Computed values

Compound	System	Functional	Remark	Result
amorphous InGaZnO4	O atom (bonded to 2 In and 1 Ga; 3.88 Å from the defect) at interstitial H (charge -1; as a hydroxyl; nearest metals Ga at 2.3 Å, Ga at 2.5 Å, Zn at 2.8 Å, In at 2.9 Å and In at 3.0 Å)	r2SCAN	not checked against measurements; a learned potential made the glass; it may ionize in a larger cell; metals trap two of the electrons, and in HSE06 such forms are almost never as stable as charge +1; includes a lasting rearrangement of the glass; without the cell's charged background, about 0.2 eV higher per unit of positive charge; with the core hole its sign may differ	initial-state O 1s binding-energy shift (relative to its element's mean in the defect-free film) 0.30 eV; initial-state O 1s binding-energy shift (relative to the same atom without the defect) 0.18 eV
low quartz (SiO2)	point defect Li_i, net spin 0 μB at charge +1 and 1 μB at charge 0	HISS	one charge is never the lowest (negative U); this method missed its lab check	transition level above valence band (+1/0) 8.34 eV; transition level below conduction band (+1/0) 0.64 eV